Computed values

We ran r2SCAN meta-GGA on the (331) surface of MgGa6GeAs8 [F-43m] and found that its surface energy is 0.80 J/m2.
When the trigonal Ti$_{3}$CrCo$_{6}$Si$_{2}$(10$\bar{1}$2) surface [P3m1] is calculated with r2SCAN meta-GGA, the surface energy is 2.47 J/m2.
We ran r2SCAN meta-GGA on the rhombohedral VO(11$\bar{1}$) surface [R$\bar{3}$m] and found that its surface energy is 1.63 J/m2.
When the orthorhombic Ti$_{3}$BO(111) surface [Pnma] is calculated with DFT (PBEsol), the surface energy is 2.67 J/m2.
We ran r2SCAN meta-GGA on the tetragonal TiMo$_{2}$Fe$_{2}$Ru$_{4}$Zn$_{2}$Sb(001) surface [I4/mmm] and found that its surface energy is 2.17 J/m2.
When the hexagonal LiBeBi(10$\bar{1}$2) surface [P6$_{3}$mc] is calculated with r²SCAN+rVV10, the surface energy is 0.76 J/m2.
When the (11-1) surface of Mn5SiO12 [C2/m] is calculated with r²SCAN+U, the surface energy is 1.46 J/m2.
When the orthorhombic TaPtCu(210) surface [Pnma] is calculated with r2SCAN meta-GGA, the surface energy is 1.97 J/m2.
We ran r2SCAN meta-GGA on the (10-17) surface of BaMoO3 [R-3m] and found that its surface energy is 1.19 J/m2.
When the triclinic C$_{26}$H$_{22}$O$_{2}$N$_{6}$S$_{16}$(01$\bar{1}$) surface [P$\bar{1}$] is calculated with r²SCAN+rVV10, the surface energy is 0.16 J/m2.
When the rhombohedral VTcO$_{3}$(0001) surface [R3c] is calculated with r2SCAN meta-GGA, the surface energy is 2.01 J/m2.
We ran r2SCAN meta-GGA on the trigonal CuCr$_{4}$VS$_{8}$(01$\bar{1}$1) surface [P3m1] (remark: may be polar) and found that its surface energy is 0.69 J/m2.
We ran r2SCAN meta-GGA on the cubic Mg$_{2}$SiO$_{4}$(110) surface [Fd$\bar{3}$m] and found that its surface energy is 1.91 J/m2.
When the rhombohedral TiMo$_{4}$Mn$_{3}$(11$\bar{2}$3) surface [R$\bar{3}$m] is calculated with r2SCAN meta-GGA, the surface energy is 2.53 J/m2.
When the monoclinic Sr$_{2}$FeRuO$_{6}$(110) surface [C2/m] is calculated with r2SCAN meta-GGA, the surface energy is 1.39 J/m2.
When the monoclinic KNaHgGe(100) surface [P2$_{1}$/m] is calculated with r²SCAN+rVV10, the surface energy is 0.38 J/m2.